Calculated properties

Formula & Symmetry & System & Functional & Remark & Result \\
\hline
Mg3HgTe4 & P-43m & Mg vacancy, in the growth that favours it most & r²SCAN+rVV10 with HSE06 band edges & further charges may be stable & formation energy with Fermi level at valence band top (charge +4) 1.50 eV; formation energy with Fermi level at valence band top (charge +2) 1.09 eV; formation energy with Fermi level at valence band top (charge 0) 1.92 eV; formation energy with Fermi level at valence band top (charge -1) 2.64 eV; formation energy with Fermi level at valence band top (charge -2) 3.72 eV \\
double perovskite Ca2NaIO6 & - & electron trapped by its own lattice distortion & r²SCAN & - & trapping energy 0.91 eV; level below conduction band 2.41 eV; distortion energy 1.50 eV; hopping barrier 0.56 eV \\
ScOCl & Pmmn & Ni_Sc defect & DD-RSH-CAM & - & transition level above valence band (0/-1) 1.35 eV; transition level below conduction band (0/-1) 6.49 eV \\
Li2AgPb & F-43m & (110) surface, ending in Li2AgPb over Li2AgPb & r²SCAN & - & work function 3.99 eV \\
N2H7Zn4P3O12 & P-1 & (01-1) facet, top layer H (out of H2O), then O, HO (out of H2O) and N, from the bulk band edges & r²SCAN & - & electron affinity 2.33 eV \\
rock-salt RbF & Fm-3m & (210) surface, ending in half a plane of RbF over RbF, from the bulk band edges & HSE & - & electron affinity -0.41 eV \\
NbOBr2 & C2 & V_Nb^{0} defect, niobium-rich environment & r²SCAN+rVV10 & - & unrelaxed formation energy 9.57 eV; change of net moment 1 μB \\
SmSeO3Cl & Pnma & (010) facet, top layer O, then SmSeOCl, from the bulk band edges & HSE & 4f levels left out & ionization potential 8.30 eV \\